DFT results

ZnIrTaO6 (space group P42nm) by r²SCAN -> m*_DOS (electrons) 9.0 m_e, conduction band effective density of states Nc at 300 K 6.8e+20 per cm³, splitting between the lowest CB and the next like-spin CB 0.00 eV, mh* 3.4 m_e, density of states effective mass of holes 6.3 m_e, hole effective density of states (Nv) at 300 K 3.9e+20 per cm³
LuPt2Si (space group Pnma) by r²SCAN (remark: metallic, and in good metals electrons carry most of the heat) -> B/G ratio 2.61, longitudinal speed of sound 4.19 km/s, transverse acoustic velocity 2.11 km/s, average speed of sound 2.37 km/s, Debye characteristic temperature 275 K, κ_min 0.71 W m-1 K-1